Simulation summary

* CuAl3In2Se8 [P-4]: HLE16 conduction-band effective mass 0.29 m₀
* HfCa6S8 [No. 225], +3% uniaxial deformation along [111]: DFT-PBEsol conduction-band effective mass 0.53 m₀